Computed values

Crystal & Case & Functional & Remark & Quadrupole coupling C_Q of ⁷¹Ga [MHz] & Field-gradient asymmetry η \\
\hline
amorphous form of InGaZnO$_{4}$ & Ga atom (with a share of the trapped electrons; neighbours O at 1.86, 1.89 and 1.91 Å; nearest metal Ga at 2.53 Å; 1.38 Å from the defect) at an O vacancy (charge 0; the missing O was bonded to 2 Ga and 1 Zn; nearest metals Ga at 1.4 Å, Ga at 1.5 Å, Zn at 2.8 Å, In at 2.9 Å and In at 3.4 Å) & LAK on r2SCAN geometries & such values missed their lab check; a learned potential made the glass; includes a lasting rearrangement of the glass & -17.8 & 0.44 \\